transition-state theory on HSE06-D3(BJ)//r2SCAN+rVV10 gives tricarbonyl(trimethylenemethane)ruthenium adsorbed on F/NH-terminated amorphous Si3N4 (4.3 F nm⁻², 4.3 NH nm⁻²) (A = 1.16 nm² per cell) (remark: not checked against measurements; one patch of a glass that a learned potential made; the slab has a lower form) an Arrhenius activation energy of molecular desorption at 250 °C of 0.66 eV, a log10 of the rate coefficient for molecular desorption in s⁻¹ at 150 °C of 9.3, a log10 of the rate coefficient for molecular desorption in s⁻¹ at 250 °C of 10.8, a log10 of the rate coefficient for molecular desorption in s⁻¹ at 350 °C of 11.8 and a log10 of the rate coefficient for molecular desorption in s⁻¹ at 450 °C of 12.5.

transition-state theory on rev-vdW-DF2//r2SCAN+rVV10 gives tetrakis(dimethylamido)molybdenum adsorbed on methylated amorphous SiO2 (a model of SiOCH), with 2.8 Si-CH3 and 1.4 OH per nm² (1.45 nm² cell) (remark: not checked against measurements; one patch of a glass that a learned potential made; the slab may have a lower form) an Arrhenius activation energy of molecular desorption at 250 °C of 0.76 eV, a log10 of the rate coefficient for molecular desorption in s⁻¹ at 150 °C of 9.4, a log10 of the rate coefficient for molecular desorption in s⁻¹ at 250 °C of 11.2, a log10 of the rate coefficient for molecular desorption in s⁻¹ at 350 °C of 12.3 and a log10 of the rate coefficient for molecular desorption in s⁻¹ at 450 °C of 13.1.

transition-state theory on r2SCAN+rVV10 gives Mo(CO)6 adsorbed on a full inhibitor layer of hexafluoroacetylacetone (enol) (bound by Hhfac → C5HO2F6* + ½ H2; 2.0 per nm²) on bare W(110) surface (A = 1.48 nm² per cell) (remark: not checked against measurements; with estimated vibrations) an Arrhenius activation energy of molecular desorption at 250 °C of 0.82 eV, a log10 of the prefactor of molecular desorption in s⁻¹ at 250 °C of 19.5, a log10 of the rate coefficient for molecular desorption in s⁻¹ at 150 °C of 9.7, a log10 of the rate coefficient for molecular desorption in s⁻¹ at 250 °C of 11.6 and a log10 of the rate coefficient for molecular desorption in s⁻¹ at 350 °C of 12.9.

transition-state theory on r2SCAN+rVV10 predicts that bis(ethylcyclopentadienyl)ruthenium adsorbed on a full inhibitor layer of benzenethiol (bound by PhSH → C6H5* + S* + ½ H2; 1.9 per nm²), less one molecule per cell, on bare Ru(0001) surface (A = 1.57 nm² per cell) (remark: not checked against measurements; the inhibitors move aside, over an unknown barrier; with estimated vibrations) has an Arrhenius activation energy of molecular desorption at 250 °C of 1.89 eV, a log10 of the prefactor of molecular desorption in s⁻¹ at 250 °C of 18.5, a log10 of the rate coefficient for molecular desorption in s⁻¹ at 150 °C of -4.1, a log10 of the rate coefficient for molecular desorption in s⁻¹ at 250 °C of 0.3 and a log10 of the rate coefficient for molecular desorption in s⁻¹ at 350 °C of 3.2.

transition-state theory on rev-vdW-DF2//r2SCAN+rVV10 predicts that 3-hexyne adsorbed on a-Al2O3 with a surface OH coverage of 7.2 per nm² (A = 1.11 nm² per cell) (remark: not checked against measurements; includes a surface proton's move; one patch of a glass that a learned potential made; the slab has a lower form) has an Arrhenius activation energy of molecular desorption at 250 °C of 0.58 eV, a log10 of the rate coefficient for molecular desorption in s⁻¹ at 150 °C of 10.0, a log10 of the rate coefficient for molecular desorption in s⁻¹ at 250 °C of 11.3, a log10 of the rate coefficient for molecular desorption in s⁻¹ at 350 °C of 12.2 and a log10 of the rate coefficient for molecular desorption in s⁻¹ at 450 °C of 12.8.

transition-state theory on optB88-vdW//r2SCAN+rVV10 gives (cyclopentadienyl)tris(dimethylamido)hafnium adsorbed on a full inhibitor layer of butanoic acid (bound by nPrCOOH + OH* → C4H7O2* + H2O; 5.0 per nm²), less one molecule per cell, on a-HfO2 with a surface OH coverage of 6.7 per nm² (A = 1.19 nm² per cell) (remark: not checked against measurements; one patch of a glass that a learned potential made; with estimated vibrations) an Arrhenius activation energy of molecular desorption at 250 °C of 1.15 eV, a log10 of the rate coefficient for molecular desorption in s⁻¹ at 150 °C of 5.4, a log10 of the rate coefficient for molecular desorption in s⁻¹ at 250 °C of 8.1 and a log10 of the rate coefficient for molecular desorption in s⁻¹ at 350 °C of 9.8.